DFT results

When the reaction MoO2Cl2 → MoO2Cl* + Cl* at a full inhibitor layer of butanethiol (bound by BuSH + OH* → C4H9S* + H2O; 5.7 per nm²), less one molecule per cell, on wurtzite-structure (B4) CoO(0001) with 5.7 bridging OH per nm², standing in for the native oxide of cobalt (1.40 nm² cell) is calculated with r2SCAN+rVV10 (remark: not checked against measurements; from a constrained structure, not a true saddle; the top may be a constrained point on the way into the layer), the ΔE$_{TS}$ (vs. separated reactants) is -0.17 eV and the ΔE$_{TS}$, inhibited minus uninhibited surface, each at its best site is 2.31 eV.